Computed values

niocalite Ca7NbSi4O17F, F vacancy (V_F) by r2SCAN with HSE06 band edges => zero phonon line (hole capture at charge 0) 4.50 eV, relaxation energy (hole capture at charge 0) 1.25 eV, mean phonon energy (hole capture at charge 0) 49 meV, lower bound on the Huang Rhys factor (hole capture at charge 0) 25.4, classical barrier to nonradiative capture (hole capture at charge 0) 2.12 eV, emission peak if radiative (hole capture at charge 0) 3.26 eV
monoclinic Cd2 H2 O6 S1 (#15), Cd vacancy (V_Cd) by r2SCAN with HSE06 band edges => zero phonon line (electron capture at charge -1) 1.99 eV, relaxation energy (electron capture at charge -1) 1.37 eV, mean phonon energy (electron capture at charge -1) 94 meV, classical barrier to nonradiative capture (electron capture at charge -1) 0.07 eV
orthorhombic Pt3 Rb2 S4 (#69), H interstitial defect (H_i) by r2SCAN+rVV10 with HSE06 band edges => zero phonon line (hole capture at charge 0) 1.50 eV, relaxation energy (hole capture at charge 0) 0.36 eV, mean phonon energy (hole capture at charge 0) 48 meV, lower bound on the Huang Rhys factor (hole capture at charge 0) 7.4, classical barrier to nonradiative capture (hole capture at charge 0) 0.92 eV, emission peak if radiative (hole capture at charge 0) 1.15 eV
orthorhombic Al4 Ba1 O7 (#31), Al self-interstitial (Al_i) by r2SCAN with HSE06 band edges (remark: further charges may be stable) => zero phonon line (electron capture at charge +3) 3.29 eV, relaxation energy (electron capture at charge +3) 3.00 eV